When an In atom (bonded to 5 O; 2.86 Å from the defect) at an O vacancy holding two H (charge 0; as two H on metals; the missing O was bonded to 2 In and 1 Ga; nearest metals Ga at 1.8 Å, In at 2.3 Å, Zn at 2.8 Å, In at 2.9 Å and Zn at 3.5 Å) in non-crystalline InGaZnO4 formed by cooling at 270 kelvin per picosecond is calculated with r2SCAN (remark: such values missed their lab check, which had only other elements; a learned potential made the glass; includes a lasting rearrangement of the glass; the sign means little, as η is near 1), the ¹¹⁵In nuclear quadrupole coupling constant (C_Q) is 163 MHz and the EFG asymmetry parameter η is 0.98.